First-principles data

crystal & symmetry & system & theory & result & observed \\
\hline
Sr3Sc4O9 & R3 & - & r2SCAN & density 4.45 g/cm³; energy above competing phases 39 meV/atom; cohesive energy 6.45 eV/atom & - \\
AgMnF4 & P2_1/c & - & r2SCAN+U & density 5.08 g/cm³; energy above competing phases -13 meV/atom & - \\
Sc2Ti2O7 & Fd-3m & - & r2SCAN+rVV10 & density 4.24 g/cm³; energy above competing phases 76 meV/atom; cohesive energy 7.01 eV/atom & - \\
Y2SnSe & I4_1/amd & - & r2SCAN & density 5.70 g/cm³; energy above competing phases -4 meV/atom; cohesive energy 4.99 eV/atom; states at Fermi level 0.16 per eV per atom & - \\
CeOs2RhB2 & Cmmm & - & r2SCAN & density 13.34 g/cm³; energy above competing phases 19 meV/atom; cohesive energy 6.88 eV/atom; states at Fermi level 0.78 per eV per atom & - \\
MnGa2 & P4/mmm & - & PBEsol & density 7.02 g/cm³; energy above competing phases -4 meV/atom; states at Fermi level 0.46 per eV per atom & - \\
Y11Rh4In9 & Cmmm & - & r2SCAN & density 6.91 g/cm³; energy above competing phases -7 meV/atom; cohesive energy 4.47 eV/atom; states at Fermi level 0.50 per eV per atom & - \\
ScGaO3 & P6_3cm & - & r2SCAN & density 4.97 g/cm³; energy above competing phases -1 meV/atom; cohesive energy 6.05 eV/atom & - \\
Sb4Te3Se3 & Cm & - & r2SCAN+D4 & density 6.06 g/cm³; energy above competing phases 4 meV/atom & - \\
AlAsO4 & I-4 & - & r2SCAN & density 2.80 g/cm³; energy above competing phases 13 meV/atom & AlAsO4 (trigonal, P3121): density 3.36 g/cm³ (293 K, X-ray density) \\
TeF4 & P2_12_12_1 & - & r2SCAN+rVV10 & density 4.78 g/cm³; energy above competing phases -196 meV/atom; cohesive energy 3.48 eV/atom & density 4.21 g/cm³ (orthorhombic, single crystal, from lattice constants, X-ray diffraction) \\
Lu17Al6MoO36 & P1 & - & r2SCAN & density 8.58 g/cm³; energy above competing phases 54 meV/atom; cohesive energy 6.99 eV/atom & - \\
ScWO4 & P2/c & - & r2SCAN+U & density 7.08 g/cm³ & - \\
ScGe & Cmcm & - & r2SCAN+rVV10 & density 5.17 g/cm³; energy above competing phases -42 meV/atom; cohesive energy 5.06 eV/atom; states at Fermi level 0.47 per eV per atom & - \\
SnTe & Pnma & - & vdW-DF3-opt2 & density 6.42 g/cm³; energy above competing phases 28 meV/atom & SnTe (Fm-3m): density 6.15 g/cm³ (solid at the melting point) \\
Ta2Fe7 & Fmmm & - & r2SCAN & density 10.77 g/cm³; energy above competing phases 23 meV/atom; cohesive energy 5.43 eV/atom; states at Fermi level 0.49 per eV per atom & - \\
bcc Cr & - & - & r2SCAN & density 6.65 g/cm³; energy above competing phases 0 meV/atom; cohesive energy 3.49 eV/atom; states at Fermi level 0.10 per eV per atom & density 7200 kg/m³ (at STP), cohesive energy 4.03 eV per atom (heat of sublimation) \\
Tb2Co2Ni15 & R-3m & - & r2SCAN & density 9.36 g/cm³; energy above competing phases 30 meV/atom; states at Fermi level 0.99 per eV per atom & - \\
full-Heusler Cu2MnSn & - & - & r2SCAN & density 8.37 g/cm³; energy above competing phases 71 meV/atom; cohesive energy 3.55 eV/atom; states at Fermi level 0.25 per eV per atom & - \\
OsTe2 & Pnnm & - & r2SCAN & density 10.61 g/cm³; energy above competing phases -146 meV/atom; cohesive energy 4.37 eV/atom & - \\
Ba2F5 & R-3m & - & r2SCAN+rVV10 & density 4.96 g/cm³; energy above competing phases 22 meV/atom; cohesive energy 4.88 eV/atom & - \\
La2MoO6 & I41/acd & no spin & r2SCAN+U & density 5.78 g/cm³ & - \\
NiRhAs & P4/nmm & - & r2SCAN & density 10.01 g/cm³; energy above competing phases -40 meV/atom; cohesive energy 4.75 eV/atom; states at Fermi level 0.14 per eV per atom & density 10.19 g/cm³ (zaccariniite, Cu2Sb type, calculated from X-ray cell) \\
Nb5Si3 & I4/mcm & - & r2SCAN & density 7.07 g/cm³; energy above competing phases -61 meV/atom; cohesive energy 6.51 eV/atom; states at Fermi level 0.37 per eV per atom & density 7.13 g/cm³ (α, X-ray) \\
LuAuGe & P63mc & - & r2SCAN & density 12.35 g/cm³; energy above competing phases -66 meV/atom; cohesive energy 4.70 eV/atom; states at Fermi level 0.11 per eV per atom & - \\
C11b MoGe2 & - & - & r2SCAN & density 8.88 g/cm³; energy above competing phases 47 meV/atom; cohesive energy 4.56 eV/atom; states at Fermi level 0.12 per eV per atom & density 8.91 g/cm³ (β, MoSi2 type, calculated from X-ray cell) \\
InSb & - & - & r2SCAN+rVV10 & density 5.67 g/cm³; cohesive energy 2.92 eV/atom & density 5.789 g/cm³ (zinc blende), cohesive energy 2.8 eV per atom (zincblende) \\
RbAg2SbS4 & P3_221 & - & r2SCAN+rVV10 & density 4.36 g/cm³; energy above competing phases 6 meV/atom; cohesive energy 3.27 eV/atom & - \\
Cs2Li2As & R-3m & - & r2SCAN+rVV10 & density 3.01 g/cm³; energy above competing phases 37 meV/atom; cohesive energy 2.11 eV/atom; states at Fermi level 0.31 per eV per atom & - \\
Rh6Ga19 & C2/m & - & revTPSS & density 8.18 g/cm³; states at Fermi level 0.21 per eV per atom & - \\
PbMgF4 & Cmc2_1 & - & r2SCAN+rVV10 & density 6.41 g/cm³; energy above competing phases 16 meV/atom; cohesive energy 4.63 eV/atom & - \\
Zr6Ni2N & C2/m & - & r2SCAN & density 6.96 g/cm³; energy above competing phases 11 meV/atom; cohesive energy 6.03 eV/atom; states at Fermi level 0.72 per eV per atom & - \\